First-principles data

Formula  Space group  System  Method  Remark  Result
the reaction AlCl3* → AlCl2* + Cl* on Ir(111) precovered with 4.8 AlCl per nm²  -  1.03 nm² cell  harmonic transition-state theory on RPBE//rev-vdW-DF2  -  log10 kb (s⁻¹ per site, unit coverages) at 300 °C 9.7; log10 of the reactive uptake coefficient at 300 °C, excluding site blocking by the layer -2.6
Ni(iPr-dad)2 adsorbed on Al/Ni-terminated NiAl(110) precovered with 8.5 H per nm²  -  1.64 nm² cell, iPr-dad: 1,4-diisopropyl-1,4-diazabutadiene  rev-vdW-DF2  -  sum of net atomic Bader charges over the adsorbate 0.05 e; Δφ on adsorption -0.70 eV; highest harmonic vibrational frequency of the adsorbate 3077 cm-1
trisilylamine adsorbed on Si(100)-(2×1), with one F on each dimer atom  -  coverage 0.85 per nm², reacted: split into Si3NH8F (with F from the surface, unbound) and H (on Si), 1 Si-H bond opened  r²SCAN+rVV10  not checked against measurements; other products may be lower  energy change on reactive adsorption of the gas-phase molecule (negative if exothermic) -1.17 eV
α-Al2O3  R-3c, rhombohedral  carbon–hafnium defect pair (C(O)–Hf(Al)), charge -1, atom: C with 3 Al at 1.85 to 1.94 Å and 1 Hf at 1.97 Å, part of the defect  r²SCAN ΔSCF  such values missed their lab check  initial-state component of the C 1s XPS chemical shift, referenced to carbon substituting for aluminum in the +1 charge state -12.20 eV
ordered Hf0.5Zr0.5O2  Pc, monoclinic  strontium-for-hafnium substitution, polar o-phase, (001) planes stacked Hf/Zr/Hf/Zr, q = -1, spin state S = 1/2, local symmetry ~C1  DD-PBE0 on HSE06 geometries  this charge is never the stable one  total spin population on the Hf atoms -0.02 electrons; total spin population on the O atoms 1.00 electrons; total spin population on the Sr atoms 0.02 electrons; total spin population on the Zr atoms -0.01 electrons
amorphous GaZnO_x (Ga/Zn = 2/1)  -  Ga atom (bonded to 4 O; 3.52 Å from the defect) at an O vacancy holding one H (charge -1; as H on metal; the missing O was bonded to 3 Ga; nearest metals Ga at 1.7 Å, Ga at 1.8 Å, Ga at 2.2 Å, Zn at 2.9 Å and Ga at 3.1 Å)  r2SCAN meta-GGA  such values missed their lab check; a learned potential made the glass; metals trap two of the electrons  ⁷¹Ga C_Q 14.0 MHz; EFG tensor asymmetry 0.69
slab model of the monoclinic Hf0.5Zr0.5O2 (-111) surface (P21/c, free-standing, 6 cation layers)  -  Hf and Zr in alternate planes, with 2 H2O taken up on each face, doped with 1 Si for Hf per 44 Å² cell, dopants in the second cation layer at the face with the higher vacuum level before doping  one-shot HSE06 on r²SCAN+rVV10 orbitals and geometries  not checked against measurements  reaction energy for Si doping from alpha-cristobalite, expelling monoclinic-phase HfO2 1.854 eV per Si
clean TiN(100) surface  -  Si atom (in C4H12NSi; bonded to 2 H and N, and to N of the surface) of the adsorbed product of the step SiH2(NHtBu)2 → SiH2(NHtBu)* + NHtBu*, 0.86 nm⁻² coverage  PBEsol ΔSCF on r²SCAN+rVV10 geometries  not checked against measurements; the program warned about the relaxation's electronic state; the product may have lower forms; the hole is probably overscreened in this small cell  core-level Si 2p3/2 binding-energy shift (relative to Si bonded to 2 H and 2 N in gaseous SiH2(NHtBu)2, after adding the adsorbate-free surface's work function) -1.42 eV
the gas-phase ligand exchange NiCp(NO) + Al(CH3)3 → Ni(CH3)(NO) + Al(CH3)2Cp  -  -  transition-state theory with Eckart tunneling on ωB97M-V//ωB97X-D3(BJ)  not checked against measurements; in ωB97M-V at 300 °C it's limited by the products' separation, so only an upper bound; spin-contaminated; overstated, as the saddle lies below the reactants  common logarithm of the high-pressure limiting rate coefficient in cm³ molecule⁻¹ s⁻¹ at 100 °C -26.8; common logarithm of the high-pressure limiting rate coefficient in cm³ molecule⁻¹ s⁻¹ at 200 °C -22.8; common logarithm of the high-pressure limiting rate coefficient in cm³ molecule⁻¹ s⁻¹ at 300 °C -20.1; common logarithm of the high-pressure limiting rate coefficient in cm³ molecule⁻¹ s⁻¹ at 400 °C -18.3
clean MgO(100) surface  -  surface Mg atom (bonded to 5 O, and to F of the adsorbate; 0.1 Å above the adsorbate-free surface's top heavy atom; one of 4 alike) beside the adsorbed product of the step WF6 → WF5* + F*, 0.71 nm⁻² coverage  HSE06 ΔSCF on r²SCAN+rVV10 geometries  its lab check passed, but had no case like this; its calibration, in a metal, may not carry over; the product may have lower forms  binding energy Eb of the magnesium 2p3/2 level with respect to the vacuum level of the surface without adsorbates (calibrated to one measured line) 53.87 eV
near-interface V_O plus H for Al2O3 on In-terminated InP(001)  -  0.1 Å into the amorphous Al2O3 from interface 1, the upper cation-terminated (001) face of InP against Al2O3  HSE06 hybrid DFT  one site in one model; the passivant doesn't stay bonded at the defect; a nearby site is lower; a lower state of another sort isn't counted; includes a wider rearrangement of the stack; this method missed its lab check  defect transition level (+3/+1) above EV of InP 0.95 eV
amorphous In-Zn oxide (In:Zn = 1:2)  -  O atom (bonded to 2 In and 2 Zn; 3.20 Å from the defect) at interstitial H (charge -1; as a hydroxyl; nearest metals In at 2.4 Å, Zn at 2.5 Å, Zn at 2.5 Å, In at 2.6 Å and Zn at 3.4 Å)  HSE06 on r²SCAN geometries  such values missed their lab check; a learned potential made the glass; it may ionize in a larger cell; metals trap two of the electrons, and in HSE06 such forms are almost never as stable as charge +1  ¹⁷O QCC (C_Q) -2.64 MHz
TiN(001)/m-HfO2(010)/TiN(001) stack with 7.5 extra O atoms per nm²  -  N atom (bonded to 5 Ti at 1.95 to 2.42 Å; 2.9 Å from the defect's centre; 0.3 Å into the electrode from the electrode's outer plane) at O on N's site (0.3 Å into the electrode from the electrode's outer plane) in a stack  LAK ΔSCF on r²SCAN geometries  atoms' shifts narrowly missed their lab check; one small model of the interface  N 1s XPS peak position in binding energy (EF = 0, calibrated to one measured peak) 396.02 eV; N 1s core-electron binding energy (CEBE) minus its mean inside the electrode without the defect -0.98 eV
3C-SiC  F-43m, cubic  phosphorus–vacancy defect pair (P(Si)–V(Si)), 3C polytype, charge -1, spin 1, about Cs symmetry, nucleus: Si with 4 C at 1.83 to 1.91 Å, 1.83 Å from the atom with the most spin, mean of 2 alike  DD-PBE0 on HSE06 geometries  the isotropic part lacks core polarization  isotropic hyperfine constant a(²⁹Si) 10.5 MHz; b(²⁹Si) (A∥ = a + 2b) -0.40 MHz
gaseous TeS  -  name: tellurium monosulfide  binary-encounter-Bethe (BEB) theory on G0W0 levels//ωB97X-D3(BJ)  this method missed its lab check  peak value of the total electron ionisation cross-section Q_ion 9.57 Å²
a shorted capacitor of polar (Pca21) ZrO2 (111) between Ru(0001) electrodes  -  6 cation planes thick, hcp Ru strained to fit the film, abrupt single-domain model, polarization counted from cubic fluorite, with 1/2 O removed and 1/2 N added for each outermost cation at its top interface, polarized away from the top interface  LDA on r²SCAN+rVV10 geometries  not checked against measurements  change in the top electron barrier on going from the stoichiometric to the off-stoichiometric interface -0.06 eV
MoN  Pnma, orthorhombic  chlorine interstitial defect, Cl on the N site with the host atom pushed off it, p(Cl2) = 1 bar, assuming no compound formation  RPBE on rescaled r²SCAN geometries  not checked against measurements; the defect's cell may have distorted, which slightly raises its energy; the small cell strains the interstitial, raising its energy  log10 of the chlorine solubility (atoms per host atom) at 100 °C -86.5; log10 of the chlorine solubility (atoms per host atom) at 400 °C -50.2; log10 of the chlorine solubility (atoms per host atom) at 800 °C -33.3
gaseous LaCl3(CO)⁻  -  doublet, anion of: carbonyltrichlorolanthanum  ωB97X-D3(BJ)  -  center-to-ligand d_min(La–Cl) 2.671 angstrom; largest La–Cl separation between centre and ligand 2.684 angstrom; La-C internuclear distance 2.535 angstrom; smallest C–La–Cl valence angle 106 degrees; largest C–La–Cl bond angle 110 degrees; smallest chlorine–lanthanum–chlorine angle 108 degrees
the reaction H2O2* → OOH* + H* on Mo(110) precovered with 2.3 (Cp) per nm²  -  1.75 nm² cell  RPBE//rev-vdW-DF2  only an estimate, as no saddle converged; a reactant or product has no intact minimum  apparent activation energy relative to the gas-phase reactant -0.41 eV
GaSb  F-43m, cubic  Te_Sb at the Ga core of the 30° Shockley partial dislocation, Burgers vector 1/6⟨112⟩, line along ⟨110⟩, glide plane (111), core structure: glide set, with its core atoms paired along the line, one defect per 17.3 Å of line  r2SCAN meta-GGA  this method missed its lab check in Si; includes the potential of a charged line, which depends on the cell  defect–dislocation binding energy for q = +1, positive for attraction 0.30 eV
ordered Sc0.125Al0.875N  Cm, monoclinic  strontium-for-aluminum substitution, atomically ordered alloy, substitution at the 2a Wyckoff site, 4 neighbouring N atoms, average site–N distance 1.91 Å  DD-RSH-CAM  this method missed its lab check on levels  ZPL position for electron capture by a center of charge 0 4.10 eV; reorganisation energy λ for electron capture by a centre of charge 0 0.82 eV; ⟨ħω⟩ (e⁻ capture, initial q = 0) 73 meV; lower bound on the electron–phonon coupling strength (Huang–Rhys S) for electron capture at defect charge 0 11.2; classical activation energy for non-radiative electron capture by a centre of charge 0 3.31 eV; emission peak energy for radiative electron capture in charge state 0 3.28 eV
SiH2I2* → SiH2I* + I* step on PtSi(011) with Si termination, axes b < a < c, and 17.7 Pt per nm² preadsorbed  -  in-plane cell area 1.58 nm²  optB88-vdW//rev-vdW-DF2  the same calculation in rev-vdW-DF2 missed its lab check on clean surfaces' barriers; an adsorbed state may be short-lived; it may split as it lands; the saddle is mainly another motion than the bond's breaking; further bonds break past the saddle  activation barrier relative to the adsorbed reactant 0.17 eV
amorphous multicomponent oxide with In, Ga and Zn cations in a mole ratio of 1:4:1  -  O atom (neighbours Ga at 1.84 Å (which has 4 O), Zn at 1.99 Å (4 O), In at 2.11 Å (6 O); 2.58 Å from the defect) at an O vacancy (charge 0; the missing O was bonded to 2 Ga and 1 Zn; nearest metals Ga at 1.5 Å, Ga at 1.6 Å, Zn at 2.2 Å, Zn at 3.6 Å and Zn at 3.6 Å)  r²SCAN with half a core hole  such values missed their lab check; a learned potential made the glass  chemical shift of the O K absorption edge onset vs. the same atom with the defect absent 0.02 eV; O K-edge XAS centroid shift vs. the same atom in the defect-free structure -0.24 eV
the gas-phase ligand exchange TiH3Cl + BH3 → TiH4 + BH2Cl  -  -  collision-limit rate theory on ωB97M-V//ωB97X-D3(BJ)  not checked against measurements; no saddle was found, and the real rate may be far lower; the pair may be trapped as a complex  log₁₀ of the upper-bound fraction of reactive collisions at 100 °C (infinite-pressure limit) -15.7; log₁₀ of the upper-bound fraction of reactive collisions at 200 °C (infinite-pressure limit) -12.5; log₁₀ of the upper-bound fraction of reactive collisions at 300 °C (infinite-pressure limit) -10.3; log₁₀ of the upper-bound fraction of reactive collisions at 400 °C (infinite-pressure limit) -8.8
diffusion of Zn along the (20-21)[1-210] symmetric tilt GB in hcp Ru  -  -  RPBE  the same calculation in r2SCAN missed its lab check  energy of the segregated solute minus that at its most stable site in bulk Ru -0.72 eV
clean (111) surface of copper  -  Al atom (in AlCl2; bonded to 2 Cl, and to 3 Cu of the surface) of the adsorbed product of the step AlCl3 → AlCl2* + Cl*, 1.14 nm⁻² coverage  r²SCAN ΔSCF on r²SCAN+rVV10 geometries  not checked against measurements; the product may have lower forms  XPS chemical shift of Al 2p3/2 vs. Al bonded to 3 Cl in AlCl3(g) (adsorbate-free surface work function added) -4.23 eV; aluminum 2p3/2 chemical shift (initial-state part, relative to aluminum bonded to 3 Cl in AlCl3 vapour, after adding the work function of the surface without adsorbates) -1.01 eV; final-state (FS) term of the Al 2p3/2 CLS (ref. Al bound to 3 Cl in AlCl3 gas, adsorbate-free surface WF added) -3.22 eV
amorphous GaZnO_x (Ga/Zn = 1/2)  -  Ga atom (bonded to 4 O; 3.18 Å from the defect) at an O vacancy (charge +2; the missing O was bonded to 3 Zn; nearest metals Zn at 2.1 Å, Zn at 2.7 Å, Zn at 2.7 Å, Ga at 3.2 Å and Zn at 3.3 Å)  HSE06 on r²SCAN geometries  such values missed their lab check; a learned potential made the glass; includes a lasting rearrangement of the glass  ⁷¹Ga C_Q -14.3 MHz
2H-WSe2  -  tungsten vacancy, spin magnetic moments of 2 and 3 μB in charge states 0 and -1, respectively, metastable in charge state 0  DD-r²SCAN  the spin is unsure; the carrier changes its orbital on the way; from an extrapolated curve; such barriers missed their lab check, and real ones can be far lower  hole capture barrier Eb (classical, CCD, initial charge state q = -1) 0.62 eV
GaF3 bulk  R-3c  etch reaction GaF3(s) + en(g) → GaF3(en)(g) (en = ethylenediamine)  ωB97M-V//r²SCAN+rVV10  only r2SCAN+rVV10 has a lab check's verdict  net reaction energy per atom removed 0.69 eV
zinc-blende AlAs  F-43m  Mg migration by the interstitial mechanism, path: the lowest for long-range travel, charge +2  r2SCAN meta-GGA  not checked against measurements  migration barrier 1.07 eV; volume of migration, defined as +∂Em/∂p 3.2 Å³; slope of migration energy vs. tensile biaxial strain in the (001) plane -16 meV/%; lower limit over orientations of the slope of hopping barrier versus tensile strain, uniaxial loading along [110] -25 meV/%; (∂Em/∂ε)_max over orientations, uniaxial stress along [110], tension positive 9 meV/%
β-Si3N4  P63/m  Pt on Si's site, charge -4, Pt relaxed off the site  HSE06 (partly with r²SCAN force constants) + T-matrix  not checked against measurements; the defect's scattering is probably a little low; a charged defect's resonance can depend on the cell's size; this method makes the pure crystal's conductivity far too high  lowest phonon scattering resonance frequency (sharp or broad) from phase-shift analysis 2.3 THz
hydroxylated monoclinic HfO2 (-111) facet with 2.3 terminal OH and 2.3 μ-OH groups per nm²  -  O atom (in Cl3HMoO; bonded to H and Mo, and to Hf of the surface) of the adsorbed product of the step O-MoCl4* + H2O → O-MoCl3(OH)* + HCl (earlier: MoCl5 binds at O-H and loses Cl as HCl), 0.76 nm⁻² coverage  r²SCAN on r²SCAN+rVV10 geometries  the product may have lower forms  ground-state q_Bader(O) -1.26 e; atoms-in-molecules (AIM) charge on O with the core vacancy present and its charge counted -0.98 e; extra electrons in the adsorbate's Bader volumes with the core hole relative to the ground state (overestimate of charge transfer) 0.30